First-principles data

PBEsol ΔSCF on r2SCAN geometries run on orthorhombic Hf0.5Zr0.5O2 between TiN(111) electrodes, Zr atom (bonded to 4 O at 2.19 to 2.31 Å and 1 Ti at 2.97 Å; 2.5 Å into the orthorhombic Hf0.5Zr0.5O2 from the electrode's outer plane that the polarization points towards) in a stack (remark: atoms' shifts narrowly missed their lab check; one small model of the interface; the stack's own moments are left out; a final state screened by an electron from the metal, up to 1 eV under the poorly screened one; the oxide's binding energies are probably too high) finished: offset of the solid's Fermi-referenced Zr 3d binding energy from the vacuum-referenced Zr 3d ionization energy of gaseous ZrF4 = -11.07 eV